Computed values

La2Pt3Sn (P6_3/mmc, #194) by r2SCAN → DOS at the Fermi level 0.78 per eV per atom
Sr2Ir4GaGe3 (P-4m2, #115) by r2SCAN → DOS at the Fermi level 0.39 per eV per atom
Hf2FeRh (Fm-3m, #225) by r2SCAN → DOS at the Fermi level 0.46 per eV per atom
ScPdAuSn (F-43m, #216) by r2SCAN → DOS at the Fermi level 0.37 per eV per atom
TaMoIr6 (P4/mmm, #123) by r2SCAN → DOS at the Fermi level 0.48 per eV per atom
LaY2InC (P4/mmm, #123) by r2SCAN → DOS at the Fermi level 0.21 per eV per atom
Pt5Cu2In (Pbam, #55) by r2SCAN → DOS at the Fermi level 0.52 per eV per atom
RhZn3 (I4/mmm, #139) by r2SCAN → DOS at the Fermi level 0.31 per eV per atom